Simulation summary

With r²SCAN, we obtain for a (10-10)-oriented surface of Pb2CdTe3 (P-3m1, #164) (film thickness 11.6 Å) a CBM depth below vacuum of 4.13 eV.